Calculations on Cs2SiCl5I (space group I4mm) with hybrid DFT (HSE06) yield an electron effective mass of 0.62 electron masses.
With mBJ, we obtain for monoclinic Al2 B2 N1 P3 (space group C2, no. 5) an electron effective mass of 0.33 electron masses.
With PBEsol+D3, we obtain for KLiIn2Se4 (space group I-4) an electron effective mass of 0.23 electron masses.
With WC, we obtain for triclinic Cd1 Cu2 S2 Se1 Si1 Te1 (space group P1, no. 1) an electron effective mass of 0.11 electron masses.